{"compound": "reaction Rh(MeCp)(chd)(g) + 15/2 H2(g) → Rh(s) + C6H6(g) + 6 CH4(g)", "system": "chd: 1,3-cyclohexadiene", "method": "ωB97M(2) with measured sublimation enthalpies", "remark": "the same calculation in ωB97M-V missed its lab check", "298 K reaction enthalpy [eV]": -5.86}
{"compound": "rocksalt CaO with 2 Ca replaced by Sr in a supercell of 16 formula units", "system": "one quasi-random cell, stress-free, space group Fmmm, pseudocubic axes a ≤ b ≤ c, single domain at 0 K and fixed strain", "method": "PBEsol", "remark": "not checked against measurements", "dielectric constant along c between fields of ±1 MV/cm": 17.3, "ΔP_c at 1 MV/cm [μC/cm2]": 1.44, "ESD at 1 MV/cm along c [J/cm³]": 0.73}
{"compound": "the gas-phase dissociative ionization e⁻ + Co(CO)2(NO)(py) → Co(CO)2(NO) + pyridine⁺ + 2 e⁻", "system": "py: pyridine", "method": "ωB97M-V//ωB97X-D3(BJ)", "remark": "not checked against measurements; spin-contaminated", "0 K thermochemical limit for the reaction [eV]": 10.19}
{"compound": "sapphire (Al2O3)", "system": "Ca_Al center, charge +1, spin 1, about C1 symmetry, nucleus: Al with 6 O at 1.80 to 2.05 Å, 2.0 Å from the atom with the most spin, mean of 2 alike", "method": "PBEsol on HSE06 geometries", "remark": "the isotropic part lacks core polarization", "isotropic ²⁷Al HFCC [MHz]": -6.13, "axial part b of the aluminum-27 hyperfine interaction (A∥ = A_iso + 2b) [MHz]": -0.32}
{"compound": "tetragonal W2N", "space_group": "I4_1/amd", "system": "freestanding NW (wire axis ∥ [110], D = 0.48 nm), longitudinal transport at 300 K, one 9-atom W6N3 unit per period", "method": "RPBE on rescaled r²SCAN geometries", "remark": "not checked against measurements; partly reconstructed from the ideal cut; functionals differ widely on its moments", "conductance in the ballistic limit [G₀]": 1.16, "ballistic Landauer conductance per cross-sectional area G/A [×10¹⁵ S/m²]": 0.493, "(G_bal/A)/(G_bal/A)_bulk": 0.565, "ratio of electrical conductivity to that of the bulk for a common constant relaxation time": 0.357, "relative contribution of the higher-conductance spin channel to the ballistic conductance [%]": 56}
{"compound": "amorphous In-Zn oxide (In:Zn = 2:1)", "system": "In atom (neighbours O at 2.05, 2.11, 2.12, 2.20 and 2.33 Å; nearest metal Zn at 3.03 Å; 2.74 Å from the defect) at interstitial H (charge +1; as a hydroxyl; nearest metals In at 2.6 Å, In at 2.6 Å, In at 2.7 Å, Zn at 2.8 Å and Zn at 2.9 Å)", "method": "HSE06 on r²SCAN geometries", "remark": "such values missed their lab check, which had only other elements; a learned potential made the glass", "C_Q(¹¹⁵In) [MHz]": 298, "η_Q": 0.72}
{"compound": "an extra Sr atom in amorphous AlN", "system": "charge +2, mean over cells", "method": "r²SCAN", "remark": "not checked against measurements; a learned potential made the glass; a lower path may be missing", "barrier to diffuse 10 Å from its lowest-energy site [eV]": 4.39}
{"compound": "trigonal W2C", "space_group": "P-31m", "system": "interstitial beryllium (Be_i) diffusion", "method": "r²SCAN", "Bader charge on Be at the saddle point [e]": 1.15, "Be magnetic moment at the saddle point [Bohr magnetons]": 0, "relaxation volume at the saddle point [Å^3]": 9.1, "shortest Be-W interatomic distance at the saddle point [Å]": 2.05, "shortest Be-C interatomic distance at the saddle point [Å]": 2.66}